Simulation summary

DFT-HSE06 predicts that Rb2P5N (Fmmm) (remark: doubtful: it includes the strain energy of another functional's geometry) has a formation energy referenced to the I4/mcm phases of RbN3 and RbP3 of 17.95 meV atom⁻¹. BEEF-vdW predicts that Rb2P3N3 (No. 69) (remark: doubtful: the cell and its end members may not have kept one structure) has a formation energy referenced to the I4/mcm phases of RbN3 and RbP3 of 121.4 meV atom⁻¹.